Computed values

formula	space group	system	measured	method	remark	result
Al4NbC4	P-3m1	-	-	PBE	-	calculated density 3.987 g cm⁻³; average nearest-neighbour interatomic distance 2.023 Å; lattice constant a 3.312 Å; length of lattice vector c 21.82 Å; average distance from the Nb site to its 6 nearest neighbors 2.310 Å
CaSc2Si2O8	P-3c1	-0.8% (0001) biaxial strain	-	rigid-ion Morse (force field)	-	cell volume per atom 14.6 Å^3/atom
HgSbNI2	Amm2	-	-	rev-vdW-DF2	-	formation energy 0.28 eV atom⁻¹
WMoS3Se	P3m1	at 1 GPa	-	PBE+D3(BJ)	without LO-TO splitting	highest Γ-point phonon frequency 446 cm⁻¹
HfZr2NbN4	Cmmm	+2.25% (001) biaxial strain	-	PBEsol	-	cell volume per atom 11.7 Å^3/atom
Ti4PdPt3Sn4	P-43m	+6.75% shear strain between [110] and [001]	-	r2SCAN	-	average nearest-neighbour interatomic distance 2.619 Å; shortest bond length from Ti to its first coordination sphere 2.598 Å; maximum distance from Ti to its first-shell neighbors 2.796 Å
rutile stannic oxide	P42/mnm	+1.2% shear deformation between [100] and [001]	SnO2 (P42/mnm): band gap 3.7 eV (n-type)	PBE	-	theoretical energy gap 0.96 eV
lithium bismuthate	R-3c	-	-	SevenNet-0+D3(BJ) (machine-learned potential)	-	C44 60.16 GPa